## KNiO2 (No. 12)
r²SCAN results
decomposition energy ΔE_d (compound minus competing phases): 14 meV per atom

## AgNiFeSnO5 (No. 31), transition: Néel
HSE06 fit to orders results
θ_CW (HSE06, fit to magnetic configurations): -1322 K

## Ta7BiP (Amm2)
r2SCAN+rVV10 results
average volume per atom: 18.4 Å³ per atom

## Rh2S3 (R-3c)
HSE06 results
computed energy band gap: 1.25 eV
experiment: Rh2S3 (orthorhombic, Pbcn): band gap = 0.8 eV (thermal gap)